At the r2SCAN level, TiNbMn4 (P-3m1) (remark: doubtful: the cells may be in different spin or electronic states, so their differences needn't come from the stated change) shows a ΔE<sub>f</sub> of 0.06 eV/atom.
According to optB88-vdW, ordered KTa<sub>0.5</sub>Nb<sub>0.5</sub>O<sub>3</sub> (Imm2) has an energy relative to the composition-weighted average of KNbO<sub>3</sub> and KTaO<sub>3</sub> in their Amm2 forms of 1.988 meV/atom.
According to HSE06, the (11-20) facet of RbGeSbBr<sub>6</sub> (P312) (film 10.8 angstroms in thickness) has a theoretical smallest direct gap of 3.073 eV.
At the TASK level, Ir<sub>Sn</sub> in Sr<sub>2</sub>SnO<sub>4</sub> (strontium orthostannate) (P4<sub>2</sub>/ncm) (substituted fraction x = 1/4) shows a theoretical energy of the lowest unoccupied state relative to the highest occupied state of 0.370 eV.
At the PET-OMAD-S (machine-learned potential) level, Au<sub>3</sub>Sb<sub>2</sub> (Ibam) shows an atomic volume of 22.0 Å^3/atom.
At the PBEsol level, Cu<sub>3</sub>Si<sub>2</sub> (R-3m) shows an atomic volume of 12.2 Å^3/atom.
According to r2SCAN, a (101)-oriented film of CuInSn (~11 Å thick ({111} of the parent cubic lattice), outermost In replaced by Au) has a density of states within about 0.2 eV of the Fermi energy of 0.447 states/eV per atom.
At the HSE06 level, the (111) facet of L12 zirconium trialuminide (film 11.8 angstroms in thickness) shows a theoretical bandgap energy of 0.00 eV. When bulk ZrAl3 (tetragonal, I4/mmm) is measured, the band gap is 0 eV (a metal, no gap).
According to rVV10, a two-dimensional crystal of ZrSnTe<sub>4</sub> (P2/m) (2 ML) has a vacuum work function of 5.41 eV.
At the LDA level, a two-dimensional crystal of AuI (gold monoiodide) (C2/m) (thickness 1 layer) (remark: doubtful) shows an electron effective mass m* of 1.45 m₀.
According to LDA, Ba<sub>3</sub>ScTa<sub>2</sub>O<sub>9</sub> (P-3m1) has a density of states within about 0.4 eV of the Fermi energy of 0.186 states/eV per atom.
At the PBEsol level, AuInTe<sub>2</sub> (I-42m) shows an elastic modulus C<sub>13</sub> of 6.95 GPa, an elastic modulus C<sub>33</sub> of 27.18 GPa, an elastic modulus C<sub>44</sub> of 2.64 GPa and a Poisson's ratio from the Hill-averaged bulk and shear moduli of 0.331.
At the mBEEF level, Pd substituting for Pt in ZrPtIn5 (P4/mmm) (1 in 4) shows a density of states within about 0.4 eV of the Fermi energy of 0.428 states/eV per atom.
According to HSE06, the (11-20) facet of LaHfAu<sub>2</sub>Ga<sub>2</sub> (P-6m2) (film 6.7 angstroms in thickness) (remark: doubtful: it includes the strain energy of another functional's geometry) has a surface energy γ of 1.43 J m⁻².
According to r2SCAN+rVV10+SOC, the (100) surface of CaAgCuSi2 (I-4m2) (6.2 Å film) has a density of states within about 0.2 eV of the Fermi energy of 0.307 states/eV per atom.
At the PET-MAD-S 1.6+D3(BJ) (machine-learned potential) level, Cl substituting for Se in Cu2HgSiSe2Te2 (C2) (1 in 8) shows a substitution energy of 0.23 eV.
At the SCAN+rVV10 level, ordered AlP<sub>0.5</sub>As<sub>0.5</sub> (R-3m) (remark: doubtful: it includes the strain energy of another functional's geometry) shows a ΔE<sub>f</sub> of -0.32 eV/atom.
According to HSE06, Ce<sub>2</sub>O<sub>2</sub>S (P-3m1) has a magnetic moment per atom of 0.40 μ_B/atom.
At the MACE-MPA-0 (machine-learned potential) level, Ag<sub>Pd</sub> in V<sub>2</sub>CoPd (P4/mmm) (substituted fraction x = 1/8) shows a substitution energy of 1.31 eV.
At the HSE06 level, Si<sub>O</sub> (next to 4 Gd) in Gd<sub>2</sub>Sn<sub>2</sub>O<sub>7</sub> (gadolinium stannate) (Fd-3m) (substituted fraction x = 1/28) shows a substitution energy of 13.33 eV.
According to SOGGA, VPt<sub>3</sub>S<sub>8</sub> (P-3m1) has a density of states within about 0.4 eV of the Fermi energy of 0.280 states/eV per atom, a spin polarization near E<sub>F</sub> of 61.57 % and a maximum site-projected spin moment of 1.206 μ_B.
At the HISS level, Vac<sub>S</sub> (q = 0) (next to 6 Y) in Y<sub>4</sub>ScS<sub>5</sub> (I4/mmm) (simulation box of 50 atoms) shows a density of states within about 0.4 eV of the Fermi energy of 0.398 states/eV per atom.
At the r2SCAN level, a neutral Ti interstitial in ZnTiF6 (Fm-3m) (32-atom cell) shows a net spin magnetization integrated over the cell of 4 μ_B and a maximum site-projected spin moment of 1.690 μ_B.
At the r2SCAN level, In<sub>Ni</sub> in NiCo<sub>2</sub>S<sub>4</sub> (nickel cobalt sulfide) (I4<sub>1</sub>/amd) (substituted fraction x = 1/4) shows a unit cell dimension a of 6.676 Å, a c-axis length of 9.458 Å, an average distance from the dopant site to its 4 nearest neighbors of 2.411 Å and a volumetric strain based on volume per atom of 4.974 %.
According to PET-MAD-S 1.6 (machine-learned potential), Sc4Zr5 (I4/mmm) has a ΔE<sub>f</sub> of 0.05 eV/atom.
At the HSE12s level, the (110) facet of La<sub>5</sub>AgZn<sub>4</sub> (P4/mmm) (film 7.9 angstroms in thickness) shows a theoretical bandgap energy of 0.00 eV.
At the r2SCAN level, the (101) facet of BaPt<sub>2</sub>Al<sub>2</sub> (I4/mmm) (film 8.0 angstroms in thickness) shows a mean nearest-neighbor separation of 2.618 Å, a z<sub>max</sub> − z<sub>min</sub> of the slab's atomic positions of 6.425 Å and a minimum nearest-neighbour distance of 2.409 Å.
According to PBEsol, CaBiSbO4 (Cm) has a calculated density of 6.270 g/cc, a mean nearest-neighbor separation of 2.142 Å, a unit cell dimension a of 11.10 Å, a length of lattice vector b of 3.498 Å, a c-axis length of 6.480 Å and an angle β between the conventional lattice vectors a and c of 113.8 °.
According to PBEsol, a (10-10)-oriented film of Ca<sub>2</sub>Cu<sub>3</sub> (thickness ≈ 11 Å) (remark: doubtful) has a density of states within about 0.2 eV of the Fermi energy of 0.625 states/eV per atom.
At the r2SCAN+D3(BJ) level, a sheet of MgI2 (R-3m) (1 layer) shows a cleaving energy of 0.19 J m⁻².
At the HSE06 level, the (100) surface of Rb3AuSn4 (Pmmn) (10.6 Å film) shows an electron affinity of 2.75 eV.
According to HSE06, ordered Ta<sub>0.75</sub>Nb<sub>0.25</sub>O<sub>2</sub>F (Pmm2) has a calculated density of 5.764 g/cc, a mean nearest-neighbor separation of 1.934 Å, a unit cell dimension a of 5.614 Å, a length of lattice vector b of 7.639 Å, a c-axis length of 5.641 Å and an average distance from Ta to its 6 nearest neighbors of 1.966 Å.